Computed values

Q: What does HSE12s give for SrGaN [P4/nmm, no. 129] (remark: without LO-TO splitting)?
A: The highest phonon wavenumber at q = 0 (without LO–TO splitting) is 738 cm-1.

Task: estimate the PBEsol result for BaSc2O2 [I4/mmm, no. 139] (remark: without LO-TO splitting).
Answer: highest phonon wavenumber at q = 0 (without LO–TO splitting) 537 cm-1

Task: estimate the r2SCAN result for La4NAsSb2 [P2/m] (remark: without LO-TO splitting).
Answer: highest phonon wavenumber at q = 0 (without LO–TO splitting) 232 cm-1

Q: What does PBEsol give for ordered Si1.5Ge0.5C3 [Cm, no. 8] ((100) biaxial strain, ε = -1.5%) (remark: without LO-TO splitting)?
A: The highest phonon wavenumber at q = 0 (without LO–TO splitting) is 966 cm-1.

Q: What does r²SCAN+D3(BJ) give for Ti2Mo2S5Se3 [P3m1] (+3.38% shear strain between [11-20] and [1-100]) (remark: without LO-TO splitting)?
A: The highest phonon wavenumber at q = 0 (without LO–TO splitting) is 445 cm-1.

Q: What does PBEsol give for PbZn3Se4 [P-43m, no. 215] (in the unit cell of PbZn3S4) (remark: without LO-TO splitting)?
A: The highest phonon wavenumber at q = 0 (without LO–TO splitting) is 259 cm-1.

Task: estimate the PBEsol result for NbWMo4 [Cmmm, no. 65] (remark: without LO-TO splitting).
Answer: highest phonon wavenumber at q = 0 (without LO–TO splitting) 272 cm-1

Task: estimate the r2SCAN result for NaMgAsO4 [I-4, no. 82] (remark: without LO-TO splitting).
Answer: highest phonon wavenumber at q = 0 (without LO–TO splitting) 851 cm-1

Q: What does HSE06 give for NiAl4Si [P4/mmm, no. 123] (in the unit cell of PtAl4Si) (remark: doubtful; without LO-TO splitting)?
A: The highest phonon wavenumber at q = 0 (without LO–TO splitting) is 363 cm-1.

Task: estimate the PBEsol result for MoRuAl [I4mm] (remark: without LO-TO splitting).
Answer: highest phonon wavenumber at q = 0 (without LO–TO splitting) 355 cm-1

Task: estimate the PBEsol result for Ba4N2HBr [R-3m, no. 166] (ε_biax = +1.5% in the (0001) plane, all other strains zero) (remark: without LO-TO splitting).
Answer: highest phonon wavenumber at q = 0 (without LO–TO splitting) 684 cm-1

Task: estimate the PET-OMat-S (machine-learned potential) result for LaTaGe [P4/nmm, no. 129] (remark: without LO-TO splitting).
Answer: highest phonon wavenumber at q = 0 (without LO–TO splitting) 199 cm-1

Task: estimate the PBEsol result for Cs2AgTaSe4 [Fddd, no. 70] (+2% strain along the [010] axis, no transverse cell relaxation) (remark: without LO-TO splitting).
Answer: highest phonon wavenumber at q = 0 (without LO–TO splitting) 278 cm-1

Q: What does r2SCAN give for SrFe2F6 [P-31m, no. 162] (remark: doubtful: the result may have an error that comes from the set-up or the analysis; without LO-TO splitting)?
A: The highest phonon wavenumber at q = 0 (without LO–TO splitting) is 451 cm-1.

Q: What does r2SCAN give for Zn3PdAg [C2/c, no. 15] (remark: without LO-TO splitting)?
A: The highest phonon wavenumber at q = 0 (without LO–TO splitting) is 208 cm-1.

Task: estimate the r2SCAN result for Ag8CuNi [Cmmm, no. 65] (ε_biax = +3% in the (001) plane, all other strains zero) (remark: without LO-TO splitting).
Answer: highest phonon wavenumber at q = 0 (without LO–TO splitting) 176 cm-1